Calculations on CsNiInCl6 (P312) with r2SCAN+U+rVV10 yield an electron density of states mass of 16 m_e, an effective density of conduction states at 300 K of 1.6e+21 per cm³, a distance to the next conduction band of its spin of 0.00 eV, a distance to the conduction bottom of the other spin of 0.62 eV, a hole mass of 6.9 m_e and a hole density of states mass of 7.4 m_e.
With r2SCAN+rVV10, we obtain for niobium oxytrichloride (P4̄2₁m) an electron density of states mass of 17 m_e, an effective density of conduction states at 300 K of 1.8e+21 per cm³, a distance to the next conduction band of 0.00 eV, a hole mass of 7.4 m_e, a hole density of states mass of 17 m_e and an effective density of valence states at 300 K of 1.8e+21 per cm³.